Simulation summary

Crystal  Symmetry  Case  Functional  Remark  Result
an isolated pair of neutral Sc and Xe atoms  -  lowest electronic state found, relative to the separate atoms  scalar-relativistic r²SCAN  not checked against measurements  interaction energy ΔE_int at 2 Å 6.040 eV; interaction energy ΔE_int at 2.2 Å 3.064 eV; interaction energy ΔE_int at 2.4 Å 1.560 eV; interaction energy ΔE_int at 2.6 Å 0.819 eV; interaction energy ΔE_int at 2.8 Å 0.452 eV; interaction energy ΔE_int at 3 Å 0.264 eV
hexagonal HfPtAl  P-62c  cell and coordinates from the r²SCAN meta-GGA  r²SCAN + Boltzmann transport with a constant relaxation time  this method missed its lab check on Hall coefficients for a constant mean free path; so anisotropic that a polycrystal's value can lie far from the mean  ordinary low-field Hall coefficient RH for B ∥ a at 295 K (negative for electrons) 2.66 ×10⁻¹⁰ m³/C; low-field ordinary Hall coeff. (295 K, B ∥ c, n-type negative) 62.8 ×10⁻¹⁰ m³/C; direction-averaged ordinary low-field Hall coefficient RH at 295 K (negative for electrons) 22.7 ×10⁻¹⁰ m³/C
the reaction cyclo[C(CH2CH3)(O)CCCHCH]* + O* → cyclo[C(CH2CH3)(O)CCCCH]* + OH* on Ru(10-15)  -  -  r²SCAN+rVV10//rev-vdW-DF2  the same calculation in rev-vdW-DF2 missed its lab check  activation barrier with respect to the separately adsorbed reactants 1.90 eV
La-doped wurtzite GaN with La on 16.7% of cation sites  -  fully relaxed, single Ga40La8N48 SQS  r²SCAN+rVV10  this method missed its lab check  basal-plane high-frequency permittivity ε∞,11, 3 ∥ c 6.21; high-frequency dielectric constant parallel to the c axis 6.29
gas-phase ligand exchange Pt(MeCp)(CH3)3 + AlH3 → PtH(MeCp)(CH3)2 + AlH2(CH3)  -  -  transition-state theory with Eckart tunneling on r²SCAN-D4//ωB97X-D3(BJ)  not checked against measurements  common logarithm of the high-pressure limiting rate coefficient in cm³ molecule⁻¹ s⁻¹ at 100 °C -17.9; common logarithm of the high-pressure limiting rate coefficient in cm³ molecule⁻¹ s⁻¹ at 200 °C -17.2; common logarithm of the high-pressure limiting rate coefficient in cm³ molecule⁻¹ s⁻¹ at 300 °C -16.7; common logarithm of the high-pressure limiting rate coefficient in cm³ molecule⁻¹ s⁻¹ at 400 °C -16.3
gaseous GaCp  -  name: (cyclopentadienyl)gallium  r²SCAN-D4//ωB97X-D3(BJ)  not checked against measurements  VIE 8.79 eV; AIE 8.22 eV
the aqueous cleavage of the Si-O bond of SiF3-OGe(OH)3 (a cluster model of SiGe's oxide) by water (helped by H3PO4)  -  3 further explicit waters, etchant at 1 mol/L, associative path  PBE0-D3(BJ)/SMD//B3LYP-D4  this method missed its lab check  Gibbs free energy barrier at 25 °C (largest rise from the reactants or any preceding minimum) 44.2 kJ/mol; common logarithm of the transition-state theory (TST) rate per bond per second in 1 molar etchant at 25 °C 5.0
beta-Ga2O3  -  O-site vacancy, minimum-energy configuration at every charge state  r²SCAN  not checked against measurements  relaxation volume in charge state +2 with the Fermi level at the valence band maximum 4.7 Å3; relaxation volume of the defect with charge +2, electron chemical potential at the CBM 19.1 Å3; change in formation energy per unit tensile biaxial strain in the (001) plane for charge state +2 with the Fermi level at the valence band maximum -26 meV/%; formation energy change per unit tensile strain under [100] uniaxial stress, q = +2, EF at the valence band maximum 19 meV/%